Computed values

orthorhombic CoReSe4 (Cmmm, No. 65) | GGA-PBEsol | near-Fermi-level density of states (DOS, window half-width ≈ 0.2 eV) 0.883 states/eV per atom
tetragonal Mg2HgZn2Te5 (I-4m2, No. 119) | r²SCAN-L (remark: doubtful: it includes the strain energy of another functional's geometry) | ΔH_f -0.63 eV/atom
NbZrSTe3 (P3m1) | r²SCAN+rVV10 | near-Fermi-level density of states (DOS, window half-width ≈ 0.2 eV) 0.694 states/eV per atom | isotropic shear modulus μ (Hill approximation) 21.51 GPa | Hill-averaged Young's modulus 52.76 GPa | single-crystal elastic constant C11 88.34 GPa | single-crystal elastic constant C12 20.57 GPa | single-crystal elastic constant C13 13.82 GPa
cubic NaBaP (F-43m, No. 216) | GGA-PBEsol | lowest optical phonon frequency at Γ (imaginary shown as negative) 142.8 cm^-1 | threshold energy for strong absorption (10 per micrometer) 1.917 eV | reflectance at 589 nm 30.78 % | real refractive index (589 nm) 3.369 | extinction coefficient at 589 nm 0.616 | real refractive index (193 nm) 1.022
trigonal Ta3Zr2CN4 (P3m1, No. 156) | SG4 | ΔH_f -1.11 eV/atom
tetragonal V2PdAu (P4/mmm, No. 123) | GGA-PBEsol | single-crystal elastic constant C13 159.1 GPa | single-crystal elastic constant C33 322.0 GPa | single-crystal elastic constant C44 130.4 GPa | ν (Hill average) 0.300 | polycrystalline longitudinal elastic wave velocity v_l 5.408 km/s | polycrystalline shear wave velocity 2.891 km/s
rhombohedral Ni7Co (R-3m, No. 166), on the lattice of Fe7Co | r²SCAN | magnetization M 0.82 μB per atom
tetragonal ZrSiC2 (P-4m2, No. 115) | HSE | ΔH_f 0.02 eV/atom